silicon-terminated (110) surface of B20 CoSi, flat and clean, terminated with the top layer 0.58 Å above the next (Co/Si) layer, (1×1) surface cell
functional: PBEsol + Boltzmann transport
remark: the same calculation in r2SCAN missed its lab check on pure metals; leaves out conduction by topological surface states
1 - p (0 for a specular surface): 0.151
resistivity increase due to surface scattering times film thickness, per surface, for thick films, averaged over the direction of current flow: 28.35 μΩ cm nm
(ρ − ρ_bulk)·d per surface of a thick film, current parallel to [001]: 33.24 μΩ cm nm
(ρ − ρ_bulk)·d per surface of a thick film, current parallel to [11̄0]: 23.51 μΩ cm nm
degree of diffuse electron scattering 1 - p without relaxation (0 when purely specular): 0.151
(ρ_film − ρ0)·t/2 for a thick film with two identical, totally diffuse surfaces: 187.44 μΩ cm nm

amorphous In-Zn oxide (In:Zn = 1:5), O atom (bonded to 1 In and 3 Zn; to 2 In and 3 Zn without the defect; 3.92 Å from the defect) at interstitial H (charge +1; as a hydroxyl; nearest metals Zn at 2.4 Å, Zn at 2.5 Å, Zn at 2.6 Å, Zn at 2.6 Å and Zn at 2.7 Å)
functional: HSE06 on r²SCAN geometries
remark: such values missed their lab check; a learned potential made the glass; includes a lasting rearrangement of the glass
¹⁷O NMR quadrupolar coupling parameter C_Q: 2.27 MHz

low-density non-crystalline InGaZnO₄ (mass density 5.24 g/cm³), O atom (bonded to 1 In, 1 Ga and 2 Zn; to 2 In and 2 Zn without the defect; 2.26 Å from the defect) at an O vacancy (charge +2; the missing O was bonded to 2 Ga and 1 Zn; nearest metals Zn at 2.3 Å, Ga at 2.5 Å, Ga at 2.7 Å, In at 3.3 Å and Ga at 3.8 Å)
functional: LAK on r²SCAN geometries
remark: such values missed their lab check; a learned potential made the glass; includes a lasting rearrangement of the glass
¹⁷O NMR quadrupolar coupling parameter C_Q: 2.02 MHz

the gas-phase reaction MoO2Br2 + Si(NH2)4 → MoO2(NHSi(NH2)3)Br + HBr, second reactant: a molecular model of an amino group; surface modeled: silicon nitride
functional: PBE0-D3(BJ)//ωB97X-D3(BJ)
remark: not checked against measurements; the pair has a much lower bound form, so the molecule may stay on the site instead; the new group bends back onto the metal, which a surface may not allow
298 K reaction enthalpy: 7.5 kJ mol⁻¹

a-Ga-Zn-O (cation ratio Ga:Zn = 1:1), O vacancy holding one H (charge 0; as H on metal; the missing O was bonded to 2 Ga and 2 Zn; nearest metals Zn at 1.9 Å, Ga at 2.1 Å, Ga at 2.1 Å, Zn at 2.3 Å and Zn at 3.2 Å)
functional: HSE06
remark: not checked against measurements; a learned potential made the glass
energy with respect to the mean of the two adjacent charge states (positive means this state is never stable): 1.12 eV

ruthenium monoaluminide [Pm3̄m], substitutional Mo on the Ru sublattice at an anti-phase boundary on (112), R = 1/2[111̄], after in-plane sliding away from the ideal structure
functional: r2SCAN
remark: not checked against measurements
ΔE_seg (site adjacent to the fault plane, nearest position, negative = segregation favored): -1.047 eV

moly disilicide [I4/mmm], C11b, uniaxial tension along [100] superimposed on a constant 4 GPa hydrostatic pressure, remaining stresses relaxed, stress and strain zeroed at the hydrostatic state
functional: r2SCAN
remark: past the first instability in r2SCAN
deformation enthalpy at 15% elongation: 283.3 meV atom⁻¹
deformation enthalpy at 16.2% elongation: 322.4 meV atom⁻¹
deformation enthalpy at 17.5% elongation: 364.5 meV atom⁻¹
deformation enthalpy at 20% elongation: 435.8 meV atom⁻¹

one Na atom on a freestanding ML h-BN membrane with a tetra-vacancy (B site and its three nearest-neighbour sites empty), adatom at its adsorption site, supercell with 68 sheet atoms
functional: r²SCAN+rVV10
HOMO energy referenced to vacuum at the atom-bearing face: -2.47 eV
E_LUMO − E_vac (atom side): -2.07 eV